r²SCAN gives ZnIn2O4 in Pnma a C11 of 265 GPa, a C12 of 92.3 GPa, a C13 of 95.0 GPa, a C22 of 232 GPa, a C23 of 49.4 GPa and a C33 of 145 GPa. HSE gives TeO2 in C2/c a calculated electronic band gap of 3.8 eV. In experiments on TeO2 (α, P41212), the optical gap is 3.75 eV. r²SCAN gives SrCa2RhO6 in P21/c an electron mass parallel to the c-axis of 3.4 m_e and an electron m* (∥ b) of 5.3 m_e. r2SCAN+rVV10 shifted to the HSE06 gap gives C10H12ClCuNO4 in P-1 a real part of the refractive index at 589 nm with the electric field 41° off the b axis of 1.58, a principal index of refraction at λ = 589 nm with vibration direction 38° from c of 1.71 and a RI at 589 nm (vibration direction 12° from a) of 1.72. r2SCAN+U predicts that RbLa2CoO5 in P4/mbm has an enthalpy of formation of -2.7 eV/atom. r2SCAN with spin–orbit coupling predicts that CsAgIn2Cl8 in R-3 has a spin-orbit-induced spin splitting in the valence band of 0.00 meV, a valence-band linear Rashba/Dresselhaus spin-splitting coefficient of 0.00 eV Å, a spin splitting ΔCB of 0.00 meV and a coefficient α of the linear-in-k spin splitting in the conduction band of 0.00 eV Å. r²SCAN predicts that Mg3Sn(CO3)4 in R32 has an enthalpy of formation of -2.0 eV/atom. r²SCAN gives La2GeWO8 in I-4 an electron DOS mass mde of 5.1 m_e, an effective conduction band density of states (300 K) of 2.9e+20 per cm³, an energy separation between the two lowest conduction bands of 0.57 eV, an effective mass of a hole (m*h) of 5.3 m_e, a density of states effective mass of holes of 14 m_e and a 300 K effective density of valence-band states NV of 1.3e+21 per cm³.